Simulation summary

adsorbate-free CoSi2(111) cut to expose an intact Si-Co-Si sandwich layer, Br atom (bonded to Si and Co of the surface) of reacted TiBr4 (split into Br3Ti (on Co and Si) and Br (on Co and Si)), at a coverage of 0.91/nm² / r²SCAN on r²SCAN+rVV10 geometries (remark: other products may be lower) / ground-state q_Bader(Br): -0.54 e / atoms-in-molecules (AIM) charge on Br with the core vacancy present and its charge counted: -0.03 e / adsorbate's uptake of Bader electrons in response to core ionisation (overstates the charge transfer): 0.57